Simulation summary

Calculations on the reaction Al-N + H2O → Al-OH + H-N of one molecule with one Al-N bond in a-Al3O3N (averaged over 3 representative bonds) with rev-vdW-DF2 on r2SCAN+rVV10 geometries (remark: the same calculation in r2SCAN+rVV10 missed its lab check on reaction energies; a learned potential made the glass; the search is unsure in glasses with a metal; many such bonds gave no path; at some sites the attacked bond doesn't fully break) yield a reaction energy (from the free gas and the empty glass, negative if favourable) of 0.57 eV.
With PBE0-D3(BJ), we obtain for gaseous CoCp(C2H4)(CO) a dipole moment of 1.68 D, a HOMO energy of -5.96 eV, a calculated HOMO-LUMO gap of 5.29 eV, a zero-point energy of 389.5 kJ/mol, a standard entropy at 298 K of 398 J/(mol K) and a harmonic wavenumber of the strongest infrared band of 2097 cm-1.
Calculations on the reaction In* + 3 F* + 3 Sn(acac)2(g) → In vacancy + In(acac)3(g) + 3 SnF(acac)(g) at a top In atom (originally bonded to 3 O and 3 F) on In2O3(111) (bixbyite, Ia-3, fluorinated surface, 3.4 F/nm²) (1.78 nm^2 surface supercell) with HSE06-D3(BJ)//r2SCAN+rVV10 (remark: r2SCAN+rVV10 missed its lab check on which materials etch) yield an overall reaction energy per atom removed of 3.88 eV.
Calculations on BH2Cl_ads on cobalt (0001) with detailed balance with unit sticking on rev-vdW-DF2 (remark: this method missed its lab check on binding energies) yield a log10 of the desorption rate constant in s⁻¹ (200 °C) of -4.1, a log10 of the desorption rate constant in s⁻¹ (300 °C) of -0.5 and a log10 of the desorption rate constant in s⁻¹ (400 °C) of 2.1.
With rev-vdW-DF2, we obtain for the splitting of surface-bound WO((CH3)3CN) into surface-bound WO and (CH3)3CN fragments on the (110) face of tungsten (remark: this method missed its lab check; an earlier saddle may be higher) an activation barrier from the adsorbed reactant of 0.90 eV.
Calculations on a free-standing 1.17 nm diameter [100] nanowire of RuAl (space group Pm-3m) (24 atoms per repeat, as Al12Ru12) with r2SCAN (remark: not checked against measurements; magnetic here, unlike the bulk, perhaps spuriously) yield an excess energy over the bulk crystal (0 K) of 0.772 eV/atom and an excess energy per nominal surface area (0 K) of 2.72 J/m².
With r2SCAN on r2SCAN+rVV10 geometries, we obtain for a vacuum-separated HfO2 (101) slab containing 8 cation planes and constructed from the non-centrosymmetric orthorhombic structure (space group Pca2_1) (P ∥ c, 1 × (O → 2 F) per face, 36 Å² cell) (remark: not checked against measurements; includes the effect of the field from its faces' net charge; it may have no barrier to the lower form; only metastable) an excess energy per surface area (mean of both faces, relative to the crystal and free HF and H2O at 0 K) of 0.611 J/m², an energy relative to the bulk monoclinic (P21/c) phase and free HF and H2O at 0 K of 235.2 meV per cation and an energy change from the bare film (per O replaced by 2 F, taking up HF and giving off H2O, negative if favorable) of -3.379 eV.
Calculations on the α-cristobalite SiO2(101) surface with 4.9 F atoms per nm² with r2SCAN ΔSCF on r2SCAN+rVV10 geometries (remark: its lab check passed, but had no case like this) yield a core-level Si 2p3/2 binding energy (interior line, about 4 Å deep, from the vacuum level, calibrated to one measured line) of 109.78 eV and a core-level O 1s binding energy (interior line, about 4 Å deep, from the vacuum level, calibrated to one measured line) of 538.98 eV.
Calculations on dissociative ionization of gaseous SiH3(CF3) by electron impact to give SiH3 + CF3⁺ + 2 e⁻ with r2SCAN-D4//ωB97X-D3(BJ) (remark: not checked against measurements) yield a thermochemical threshold energy at 0 K of 12.42 eV.
With r2SCAN+rVV10, we obtain for antipolar HfO2 (orthorhombic, Pbca, No. 61) with cation-site occupancies of 12.5% Y and 6.25% Ce and a compensating O-site vacancy fraction of 3.12% (unstressed, disorder represented by a single Hf26Y4Ce2O62 quasirandom cell) an effective coordination number of Y of 6.8, a mean bond length of Y of 2.291 Å, an effective coordination number of Hf of 6.6, a mean bond length of Hf of 2.131 Å, an effective coordination number of Ce of 7.5 and a mean bond length of Ce of 2.315 Å.
With r2SCAN, we obtain for a Ga atom (bonded to 3 O; to 4 O without the defect; 3.10 Å from the defect) at interstitial H (charge -1; as a hydroxyl; nearest metals Zn at 2.5 Å, In at 2.7 Å, Zn at 2.7 Å, In at 3.0 Å and Ga at 3.1 Å) in a-InGaZnO (In:Ga:Zn = 2:2:1) (remark: not checked against measurements; a learned potential made the glass; metals trap two of the electrons, and in HSE06 such forms are almost never as stable as charge +1; without the cell's charged background, about 0.2 eV higher per unit of positive charge; with the core hole its sign may differ) an initial-state Ga 1s binding-energy shift (relative to its element's mean in the defect-free film) of 0.10 eV and an initial-state Ga 1s binding-energy shift (relative to the same atom without the defect) of 0.23 eV.
Calculations on N at a subsurface interstitial site of Pt(111) (least strongly bound atom of the N adlayer (4.2 nm⁻², 2 per cell), lowest-energy site at a depth of 2.15 to 4.3 Å, other adatoms remaining on the surface) with BEEF-vdW on rescaled rev-vdW-DF2 geometries (remark: the same calculation in rev-vdW-DF2 missed its lab check on pure metals; reference state: metastable, as a structure with two adatoms bonded lies lower) yield an energy relative to N on the surface of 1.01 eV.
With r2SCAN, we obtain for interstitial hydrogen in low-density amorphous InGaZnO4 (5.53 g/cm³) (q = +1, O–H group with O–Zn = 1.98 Å, O–In = 2.15, 2.49 Å, H···O = 1.55 Å to the next O) (remark: a learned potential made the glass; this method's wavenumbers just missed their lab check) a harmonic O-H stretch wavenumber of 2668 cm-1, a O-H bond length of 1.020 Å and a Bader charge of H of 0.62 e.
Calculations on Os2 Sc1 (space group P63/mmc, #194) (r2SCAN lattice parameters and atomic positions) with PBEsol yield a ballistic conductance per area (across the (0001) plane) of 0.970 ×10¹⁵ S/m², a ballistic conductance per area (across the (10-10) plane) of 0.492 ×10¹⁵ S/m², a ballistic conductance per area (across the (11-20) plane) of 0.499 ×10¹⁵ S/m² and a ballistic conductance per area (across the (10-11) plane) of 0.690 ×10¹⁵ S/m².
Calculations on an N atom (bonded to 2 C and Ti, and to Mg of the surface; N-C 1.46 Å, N-Ti 1.96 Å, N-surface Mg 2.36 Å) of intact adsorbed Ti(NMe2)4 on bare MgO(100) surface (θ = 0.71 nm⁻²) with HSE06 ΔSCF on r2SCAN+rVV10 geometries (remark: not checked against measurements) yield a core-level N 1s binding-energy shift (relative to N bonded to 2 C and Ti in gaseous Ti(NMe2)4) of -0.09 eV.
Calculations on gaseous CoI3 (name: cobalt triiodide) with ωB97M-V without VV10//ωB97X-D3(BJ) yield a dipole moment of 0.01 D.
Calculations on Al(CH3CH(CH2)CH3) adsorbed on Al-terminated θ-CuAl2(001) with rev-vdW-DF2 yield a net Bader charge on the adsorbate of 0.34 e, a work function change on adsorption (one adsorbate per 1.46 nm²) of -0.08 eV and a highest harmonic wavenumber of the adsorbate of 3001 cm-1.
With scalar-relativistic PBE0, we obtain for the bromine–rubidium neutral-atom pair in isolation (lowest state found, referenced to the free atoms) (remark: not checked against measurements) an interaction energy (1.3 Å apart) of 57.12 eV, an interaction energy (1.4 Å apart) of 40.18 eV, an interaction energy (1.5 Å apart) of 28.56 eV, an interaction energy (1.6 Å apart) of 20.33 eV, an interaction energy (1.8 Å apart) of 8.870 eV and an interaction energy (2 Å apart) of 2.522 eV.
Calculations on a 4-atom Au cluster on Ru(0001), with a full layer of H in fcc hollows (putative global minimum, unreacted with the surface) with r2SCAN+rVV10 (remark: this method missed its lab check; rests on an intact structure that is metastable against reacting with the surface) yield a binding energy per atom against isolated adatoms (positive if bound) of 0.67 eV, an energy to detach one atom as an isolated adatom of 1.04 eV and an energy to split into adsorbed clusters of 2 and 2 atoms of 2.39 eV.
Calculations on the reaction Co(iPr-amd)2(g) + AlH(CH3)2(g) → CoAl(s) + 2 CH3CN(g) + 5 C2H4(g) + 2 HCN(g) + 5/2 H2(g) + 2 CH4(g) (iPr-amd: N,N'-diisopropylacetamidinate) with RPBE//rev-vdW-DF2 (remark: this method missed its lab check, putting depositions too far uphill) yield an electronic reaction energy of 4.13 eV, a reaction free energy with each gas at 1 bar (200 °C) of -5.21 eV, a reaction free energy with each gas at 1 bar (300 °C) of -6.90 eV and a reaction free energy with each gas at 1 bar (400 °C) of -8.58 eV.
Calculations on Ta(N(CH3)2)5/Al(CH3)2Cl/H2 thermal ALD of Al3Ta on Al-terminated Al3Ta(110) (doses: 10 Pa for 2 s then 100 Pa for 10 s then 100 Pa for 10 s, with 5 s purges) with a mean-field microkinetic model on RPBE//rev-vdW-DF2 (worse than guessing on published processes) (remark: this model missed its lab check; the model has no sink for the precursor's carbon, so any that stays limits growth; saturation is unsure, as dense layers rebuild the surface; no growth of Al3Ta; that may be false, as this functional puts deposition too far uphill) yield a net Al growth per cycle (100 °C) of 0.00 atoms/nm², a net Ta growth per cycle (100 °C) of 0.00 atoms/nm², a net Al growth per cycle (200 °C) of 0.00 atoms/nm² and a net Ta growth per cycle (200 °C) of 0.00 atoms/nm².
Calculations on the reaction C6H11* + H2 → C6H12 + H* at a full inhibitor layer of 3-hexyne (bound by hexyne + H* → C6H11*; 3.0 per nm²) on hydroxylated monoclinic ZrO2(-111), with 4.5 bridging OH per nm² (1.33 nm² cell) with r2SCAN+rVV10 (remark: this method missed its lab check on layers' densities and losses; the reference surface relaxed to a lower form) yield a transition-state energy (relative to the separated reactants) of 2.67 eV, a reaction energy (from the separated reactants to the adsorbed products) of -0.48 eV, a reaction energy (from the separated reactants to the separated products) of 0.15 eV and a desorption energy of the gaseous product of 0.63 eV.
With HSE06 on r2SCAN geometries, we obtain for an In atom (bonded to 5 O; to 6 O without the defect; 2.44 Å from the defect) at an O vacancy holding two H (charge +2; as one H on metal and a hydroxyl; the missing O was bonded to 1 In and 3 Zn; nearest metals Zn at 2.0 Å, Zn at 2.3 Å, Zn at 2.4 Å, In at 2.4 Å and Zn at 3.2 Å) in amorphous In-Zn-O with In:Zn = 1:3 (remark: such values missed their lab check, which had only other elements; a learned potential made the glass) a quadrupole coupling C_Q of ¹¹⁵In of 284 MHz.
Calculations on the bcc Mo(110) / bcc W(110) junction (listed bottom to top, strain ≤ 0.3%, close-packed rows parallel) with r2SCAN (remark: this method missed its lab check; an idealized interface) yield a work of adhesion (between the lower Mo and the upper W) of 6.59 J/m².